Formula	Symmetry	Case	Method	Remark	Result
CaGa₄	#139	(100) facet, 10.8 Å film	r2SCAN	doubtful	electronic density of states near the Fermi level (within about 0.2 eV) 0.338 states/eV per atom
Ni₃CuAl₃	#160	(11-20) facet, 6.7 Å film	LDA	-	electronic density of states near the Fermi level (within about 0.2 eV) 1.115 states/eV per atom
Ti₄Co₃Pd	#166	(11-20) facet, 8.5 Å film	PBEsol	-	electronic density of states near the Fermi level (within about 0.2 eV) 1.054 states/eV per atom; spin polarisation in the vicinity of the Fermi level 0.60 %
Ca₂LaCu₄Ga₂	#12	(001) facet, 16.1 Å film	HSE06	doubtful	electronic density of states near the Fermi level (within about 0.2 eV) 0.472 states/eV per atom
CaLa2P	R-3m	(11-20) surface, 8.0 Å film	r2SCAN+SOC	-	electronic density of states near the Fermi level (within about 0.2 eV) 1.179 states/eV per atom
FePdP	#129	(100) facet, 7.2 Å film	HSE06	-	electronic density of states near the Fermi level (within about 0.2 eV) 0.218 states/eV per atom; highest spin magnetic moment among all atomic sites 2.954 μ_B
Sc₆FeZn₅	#71	(001) facet, 13.7 Å film	PBEsol	-	electronic density of states near the Fermi level (within about 0.2 eV) 0.838 states/eV per atom
VSn₂Se₆	#148	-	HSE12s	not the ground state; doubtful	electronic density of states near the Fermi level (within about 0.2 eV) 0.290 states/eV per atom
Ca₄Zn₃In	#139	-	LDA	-	electronic density of states near the Fermi level (within about 0.2 eV) 0.587 states/eV per atom
full-Heusler ZrNi₂Sn	-	-	BEEF-vdW	-	electronic density of states near the Fermi level (within about 0.2 eV) 0.594 states/eV per atom; mean Fermi speed 3.607 10⁵ m/s
V₂Ru	-	film with its surfaces parallel to the (0001) planes, about 13 Å thick ({111} on the underlying cubic axes), with Ta for the outermost V	HSE06	-	electronic density of states near the Fermi level (within about 0.2 eV) 0.518 states/eV per atom
DyAgSi	#189	-	PBEsol	doubtful: the average over energy may be far from the value at the Fermi level itself, and can even change the other way	electronic density of states near the Fermi level (within about 0.2 eV) 2.655 states/eV per atom